{"formula": "Hf3Cd3AgF20", "sg": "P6_3/m", "xc": "DFT (r2SCAN)", "formation energy [eV per atom]": -3.24}
{"formula": "Ir5Ti4Y", "sg": "P4/mmm", "xc": "DFT (r2SCAN)", "formation energy [eV per atom]": -0.90}
{"formula": "Ca3Fe2Ga2O10", "sg": "Pc", "xc": "r2SCAN+U", "formation energy [eV per atom]": -2.26}
{"formula": "LuFe5P3", "sg": "Pnma", "xc": "DFT (r2SCAN)", "formation energy [eV per atom]": -0.61}
{"formula": "CdAcKSe3", "sg": "P2_1/m", "xc": "r2SCAN+rVV10", "formation energy [eV per atom]": -1.57}
{"formula": "TaAgTl2S4", "sg": "P2_1/c", "xc": "r2SCAN+rVV10", "formation energy [eV per atom]": -0.72}
{"formula": "NaCePd2In4", "sg": "Amm2", "xc": "DFT (r2SCAN)", "formation energy [eV per atom]": -0.59}
{"formula": "Zr8O2N", "sg": "P-3m1", "xc": "DFT (r2SCAN)", "formation energy [eV per atom]": -1.39}
{"formula": "Sn2Cu2Pr", "sg": "P4/nmm", "xc": "DFT (r2SCAN)", "formation energy [eV per atom]": -0.46}
{"formula": "Bi3CuTi5", "sg": "P6_3/mcm", "xc": "DFT (r2SCAN)", "formation energy [eV per atom]": -0.22}
{"formula": "Y5Co3", "sg": "I4/mcm", "xc": "DFT (r2SCAN)", "formation energy [eV per atom]": -0.01}
{"formula": "TlBaVSe4", "sg": "P21/m", "xc": "r2SCAN+rVV10", "formation energy [eV per atom]": -1.19}